At the PBEsol + defect scattering theory level, an added Ru atom in Ru₂Si (Pnma) (in a Si site, the original Si pushed off it) (remark: not checked against measurements; less reliable, as a host atom has left its site; may depend on the cell's size) shows an isotropic average of the dilute-limit defect resistivity per at.% of 110 μΩ cm per at.%. According to r2SCAN + defect scattering theory, the Oᵢ-V(Al) complex in AuAl (P2₁/m) (Al vacancy at Wyckoff 2e, nearest Au neighbor at 2.59 Å, β = 92°) (remark: not checked against measurements; only metastable, as the same atoms are lower as a pair) has an isotropic average of the dilute-limit defect resistivity per at.% of 29.3 μΩ cm per at.%, a specific residual resistivity along the a axis (dilute limit) of 43.5 μΩ cm per at.%, a dilute-limit defect resistivity per at.% for current along b of 28.3 μΩ cm per at.% and a residual resistivity increase per at.% of defects along [001], dilute limit of 15.9 μΩ cm per at.%. According to PBEsol + defect scattering theory, an added Sc atom in scandium trialuminide (Pm3̄m) (in an Al site, the original Al pushed off it) (remark: not checked against measurements; less reliable, as a host atom has left its site) has a residual resistivity increase per at.% of defects, dilute limit of 26.9 μΩ cm per at.%. According to PBEsol + defect scattering theory, O at a vacancy of Nb near Nb on Al's site in triniobium aluminide (Pm3̄n) (remark: not checked against measurements; the lattice has imaginary phonons in one or more functionals; may not be converged with the cell's size; may depend on the cell's size) has a residual resistivity increase per at.% of defects, dilute limit of 57.5 μΩ cm per at.%. According to RPBE + defect scattering theory, an added Cl atom in titanium disilicide (Fddd) (on the Si sublattice, displacing the host Si, axes ordered a < b < c) (remark: not checked against measurements; less reliable, as a host atom has left its site) has an isotropic average of the dilute-limit defect resistivity per at.% of 20.7 μΩ cm per at.%. At the LAK + defect scattering theory level, the Nᵢ-V(Rh) complex in Rh₂Si (Pnma) (Rh vacancy at Wyckoff 4c, nearest Si neighbor at 2.47 Å) (remark: not checked against measurements) shows an isotropic average of the dilute-limit defect resistivity per at.% of 56.3 μΩ cm per at.%. At the LAK + defect scattering theory level, an added Si atom in rhodium silicide (P2₁3) (in a Rh site, the original Rh pushed off it) (remark: not checked against measurements; only the initial slope, as a whole at.% may add far less; may not be converged with the cell's size; a host atom left its site as it relaxed) shows a residual resistivity increase per at.% of defects, dilute limit of 650 μΩ cm per at.%.